According to harmonic transition-state theory on RPBE//rev-vdW-DF2, the formation of Ru(acac)* and O* from RuO(acac)* on the Ru(0001) facet (acac: acetylacetonate) has a log10 k$_{fwd}$ (s⁻¹) at 200 °C of 13.0, a log10 k$_{fwd}$ (s⁻¹) at 300 °C of 13.1, a log10 k$_{fwd}$ (s⁻¹) at 400 °C of 13.1 and a common logarithm of the rate constant of the back reaction in s⁻¹ per site, at 300 °C and unit coverages of 3.8.